Computed values

Within TASK, BeCN2 (R3m, no. 160) is found to have a computed excess of the least direct gap over the band gap in TASK of 1.76 eV.
TlSO3F (R-3m, no. 166) was studied in TASK, where its computed excess of the least direct gap over the band gap in TASK equals 0.10 eV.
Within TASK, Li2TiSiO5 (P4/nmm) is found to have a computed excess of the least direct gap over the band gap in TASK of 0.24 eV.
Within TASK, MgZrN2 (R-3m, no. 166) is found to have a computed excess of the least direct gap over the band gap in TASK of 1.06 eV.
LaI3 (Cmcm, no. 63) was studied in TASK, where its computed excess of the least direct gap over the band gap in TASK equals 0.12 eV.
CaLuAlO4 (P4/nmm, no. 129) was studied in TASK, where its computed excess of the least direct gap over the band gap in TASK equals 0.44 eV.
Li4TiO4 (Cmcm) was studied in TASK, where its computed excess of the least direct gap over the band gap in TASK equals 0.00 eV.
Within TASK, LiGa2BrCl6 (C2, no. 5) is found to have a computed excess of the least direct gap over the band gap in TASK of 0.14 eV.
CsCaBi (P4/nmm, no. 129) was studied in TASK, where its computed excess of the least direct gap over the band gap in TASK equals 0.14 eV.
RbNaBe2F6 (I4/mmm, no. 139) was studied in TASK, where its computed excess of the least direct gap over the band gap in TASK equals 0.03 eV.
Within TASK, Li3BeF5 (P-421m) is found to have a computed excess of the least direct gap over the band gap in TASK of 0.02 eV.
Within TASK, Sr2AlSbO6 (Fm-3m, no. 225) is found to have a computed excess of the least direct gap over the band gap in TASK of 0.00 eV.
CaYAlO4 (Aem2, no. 39) was studied in TASK, where its computed excess of the least direct gap over the band gap in TASK equals 0.00 eV.